At the r2SCAN+U level, Ba2NiPdO5 (space group P-1, No. 2) shows a largest atomic magnetic moment of 0.81 Bohr magnetons, a magnetization of 0.00 T and a FM stabilisation energy against the most favourable competing order of -2 meV per magnetic atom.
At the r2SCAN+rVV10 level, VPt2Sb3 (space group P21/m, No. 11) shows a largest atomic magnetic moment of 1.83 Bohr magnetons, a magnetization of 0.00 T and a magnitude of the spin polarisation of the Fermi-level density of states of 0.00 %.
According to r2SCAN+U, Ni2HfO5 (space group P-1, No. 2) has a largest atomic magnetic moment of 1.63 Bohr magnetons, a magnetization of 0.00 T and a FM stabilisation energy against the most favourable competing order of -35.1 meV per magnetic atom.
According to r2SCAN+U, Li3MnAl2NbO7 (space group P3m1) has a largest atomic magnetic moment of 3.73 Bohr magnetons, a magnetization of 0.00 T and a FM stabilisation energy against the most favourable competing order of -386 meV per magnetic atom.
According to DFT-r2SCAN, FeCoAl4 (space group P4/mmm, No. 123) has a largest atomic magnetic moment of 2.13 Bohr magnetons, a magnetization of 0.20 T, a magnitude of the spin polarisation of the Fermi-level density of states of 1 % and a FM stabilisation energy against the most favourable competing order of 37 meV per magnetic atom.
According to DFT-r2SCAN, Cr6Si5 (space group Ibam, No. 72) (remark: the magnetic order is undecided) has a largest atomic magnetic moment of 2.79 Bohr magnetons, a magnetization of 0.24 T, a magnitude of the spin polarisation of the Fermi-level density of states of 28 % and a FM stabilisation energy against the most favourable competing order of -36.2 meV per magnetic atom.
According to r2SCAN+U, Ga4VO8 (space group C2/m) (remark: the magnetic order is undecided) has a largest atomic magnetic moment of 0.82 Bohr magnetons, a magnetization of 0.08 T and a FM stabilisation energy against the most favourable competing order of 0.0 meV per magnetic atom.
According to DFT-HSE06, AlV2O4 (space group I-4m2, No. 119) has a largest atomic magnetic moment of 1.80 Bohr magnetons, a magnetization of 0.00 T and a FM stabilisation energy against the most favourable competing order of -217 meV per magnetic atom.
At the DFT-r2SCAN level, Cr6Ga3CN2 (space group Cmcm, No. 63) shows a largest atomic magnetic moment of 2.28 Bohr magnetons, a magnetization of 0.00 T, a magnitude of the spin polarisation of the Fermi-level density of states of 0.00 % and a FM stabilisation energy against the most favourable competing order of -140 meV per magnetic atom.
At the DFT-r2SCAN level, Y3Ge (space group Cmcm, No. 63) shows a largest atomic magnetic moment of 0.25 Bohr magnetons, a magnetization of 0.00 T, a magnitude of the spin polarisation of the Fermi-level density of states of 0.00 % and a FM stabilisation energy against the most favourable competing order of -23.1 meV per magnetic atom.
According to DFT-r2SCAN, LaV3SiBi (space group Amm2, No. 38) (remark: the magnetic order is undecided) has a largest atomic magnetic moment of 1.34 Bohr magnetons, a magnetization of 0.06 T, a magnitude of the spin polarisation of the Fermi-level density of states of 5 % and a FM stabilisation energy against the most favourable competing order of -2 meV per magnetic atom.
According to DFT-r2SCAN, RbNaCoMnSe3 (space group P-1, No. 2) (remark: the magnetic order is undecided) has a largest atomic magnetic moment of 4.14 Bohr magnetons, a magnetization of 0.10 T and a FM stabilisation energy against the most favourable competing order of -172.3 meV per magnetic atom.
At the r2SCAN+U+rVV10 level, Ti2SnO4 (space group P21, No. 4) (remark: the magnetic order is undecided) shows a largest atomic magnetic moment of 0.25 Bohr magnetons, a magnetization of 0.01 T, a magnitude of the spin polarisation of the Fermi-level density of states of 16 % and a FM stabilisation energy against the most favourable competing order of 0.0 meV per magnetic atom.
According to r2SCAN+U, Zn3FeO4 (space group Pmc21, No. 26) has a largest atomic magnetic moment of 3.30 Bohr magnetons, a magnetization of 0.00 T and a FM stabilisation energy against the most favourable competing order of -66 meV per magnetic atom.
According to r2SCAN+U, ZrV10O16 (space group C222, No. 21) has a largest atomic magnetic moment of 1.76 Bohr magnetons, a magnetization of 0.00 T and a FM stabilisation energy against the most favourable competing order of -60 meV per magnetic atom.
According to r2SCAN+U+rVV10, molybdenum(II) bromide (space group P21/c, No. 14) has a largest atomic magnetic moment of 3.03 Bohr magnetons, a magnetization of 0.52 T and a FM stabilisation energy against the most favourable competing order of 7 meV per magnetic atom.
At the r2SCAN+U level, Sr2YCoO5 (space group P21, No. 4) shows a largest atomic magnetic moment of 2.79 Bohr magnetons, a magnetization of 0.00 T and a FM stabilisation energy against the most favourable competing order of -7 meV per magnetic atom.
At the DFT-r2SCAN level, Ni7Ge (space group Fm-3m, No. 225) shows a largest atomic magnetic moment of 0.88 Bohr magnetons, a magnetization of 0.51 T, a magnitude of the spin polarisation of the Fermi-level density of states of 68 % and a FM stabilisation energy against the most favourable competing order of 33 meV per magnetic atom.
At the r2SCAN+U level, Pb2ZrMoO6 (space group C2, No. 5) shows a largest atomic magnetic moment of 1.06 Bohr magnetons, a magnetization of 0.00 T and a FM stabilisation energy against the most favourable competing order of -24 meV per magnetic atom.
At the DFT-r2SCAN level, Co5Ni6Al (space group Pmmm, No. 47) shows a largest atomic magnetic moment of 2.04 Bohr magnetons, a magnetization of 1.13 T, a magnitude of the spin polarisation of the Fermi-level density of states of 63 % and a FM stabilisation energy against the most favourable competing order of 9 meV per magnetic atom.
According to r2SCAN+rVV10, Ca5P3 (space group Cmcm, No. 63) (remark: the magnetic order is undecided) has a largest atomic magnetic moment of 0.04 Bohr magnetons, a magnetization of 0.04 T and a magnitude of the spin polarisation of the Fermi-level density of states of 67 %.
At the DFT-r2SCAN level, Sc2MoO5 (space group C2/c, No. 15) shows a largest atomic magnetic moment of 1.09 Bohr magnetons, a magnetization of 0.00 T and a FM stabilisation energy against the most favourable competing order of -1 meV per magnetic atom.
According to DFT-r2SCAN, Ni7B (space group R-3, No. 148) has a largest atomic magnetic moment of 0.76 Bohr magnetons, a magnetization of 0.37 T and a magnitude of the spin polarisation of the Fermi-level density of states of 67 %.
According to DFT-r2SCAN, Gd2IrO5 (space group Pnma, No. 62) has a largest atomic magnetic moment of 6.86 Bohr magnetons, a magnetization of 0.00 T and a FM stabilisation energy against the most favourable competing order of -18 meV per magnetic atom.
According to DFT-r2SCAN, Ta3Fe2Si (space group Cmcm, No. 63) (remark: the magnetic order is undecided) has a largest atomic magnetic moment of 1.94 Bohr magnetons, a magnetization of 0.00 T, a magnitude of the spin polarisation of the Fermi-level density of states of 0.00 % and a FM stabilisation energy against the most favourable competing order of -4 meV per magnetic atom.
At the r2SCAN+rVV10 level, TaNb2Se5 (space group Cmcm, No. 63) (remark: the magnetic order is undecided) shows a largest atomic magnetic moment of 1.03 Bohr magnetons, a magnetization of 0.00 T, a magnitude of the spin polarisation of the Fermi-level density of states of 0.00 % and a FM stabilisation energy against the most favourable competing order of -4 meV per magnetic atom.
At the DFT-r2SCAN level, FeCoAl3 (space group P4mm) (remark: the magnetic order is undecided) shows a largest atomic magnetic moment of 1.94 Bohr magnetons, a magnetization of 0.02 T, a magnitude of the spin polarisation of the Fermi-level density of states of 61 % and a FM stabilisation energy against the most favourable competing order of -30.2 meV per magnetic atom.
At the r2SCAN+U level, Ni2FeF7 (space group P21212, No. 18) shows a largest atomic magnetic moment of 4.07 Bohr magnetons, a magnetization of 0.00 T and a FM stabilisation energy against the most favourable competing order of -50 meV per magnetic atom.
According to r2SCAN+U, cupric oxide (space group Pbam, No. 55) has a largest atomic magnetic moment of 0.64 Bohr magnetons, a magnetization of 0.00 T and a FM stabilisation energy against the most favourable competing order of -50 meV per magnetic atom. As measured, CuO (C2/c) has an ordered moment of 0.65 μB (for Cu).
At the DFT-r2SCAN level, SrCoSb2S5 (space group P21/c, No. 14) shows a largest atomic magnetic moment of 2.34 Bohr magnetons, a magnetization of 0.00 T and a FM stabilisation energy against the most favourable competing order of -60 meV per magnetic atom.
According to r2SCAN+U, Na2FeRh3O7 (space group P63/mmc, No. 194) (remark: the magnetic order is undecided) has a largest atomic magnetic moment of 3.66 Bohr magnetons and a magnetization of 0.00 T.
At the DFT-r2SCAN level, NbVP2S6 (space group C2, No. 5) shows a largest atomic magnetic moment of 2.12 Bohr magnetons and a magnetization of 0.00 T.